r2SCAN ΔSCF on r2SCAN+rVV10 geometries predicts that a Zr atom (in C9H17N2Zr; bonded to 2 N and 5 C, and to 2 O of the surface) of the adsorbed product of the step ZrCp(NMe2)3 → Zr(C5H5)(NMe2)2* + NMe2* on bare monoclinic HfO2(-111) (coverage 0.76 per nm²) (remark: its lab check passed, but had no case like this; its calibration, in a metal, may not carry over; the product may have lower forms; less sure for a transition metal in a compound) has a BE(Zr 3d5/2) relative to E_vac of the surface prior to adsorption (single-line experimental calibration) of 186.66 eV.
transition-state theory on r2SCAN+rVV10 gives the reaction (O)2Si(OEt)2* + H2O → (O)2Si(OH)(OEt)* + EtOH (co-reactant's ligand exchange; following O-H* + Si(OEt)4 → O-Si(OEt)3* + EtOH and then O-H* + O-Si(OEt)3* → (O)2Si(OEt)2* + EtOH; the grafted Si is bonded to two O of the surface) on a-SiO2 (4.1 OH/nm²) (in-plane supercell area of 1.45 nm²) (remark: this method missed its lab check on barriers; one patch of a glass that a learned potential made) a log10 of the rate constant (s⁻¹) for reaction from the adsorbed state at 300 °C of 1.4 and a log10 of the rate constant (s⁻¹) for reaction from the adsorbed state at 400 °C of 2.6.